- tungsten carbide (WC) (space group P6̄m2), vacancy-mediated Bi diffusion, on C's site, paired with a vacancy of C: DFT-r2SCAN Q_B(Bi, TS) from Bader charge analysis -0.30 e, local magnetic moment on Bi in the transition state 0 μ_B, transition-state relaxation volume 23.5 Å³, minimum Bi-W distance at the transition state 2.36 Å, minimum Bi-C distance at the transition state 2.36 Å
- Bi substituting for Ta in amorphous Ta₅₀Si₂₀N₃₀, mean over sites: DFT-r2SCAN (remark: a learned potential made the glass) Bader charge of Bi 0.29 e, volume assigned to bismuth by Bader partitioning of the charge density 20.9 Å³, local moment on the Bi atom 0 μ_B, nearest-neighbor distance of Bi 2.44 Å
- tantalum disilicide (TaSi₂) (space group P6₂22), Bi dopant on a Si site: DFT-r2SCAN Bader charge on Bi -0.32 e, atomic magnetic moment of bismuth 0 μ_B, trace of the relaxation volume tensor 13.2 Å³, minimum Bi-Ta distance 2.71 Å, minimum Bi-Si distance 2.73 Å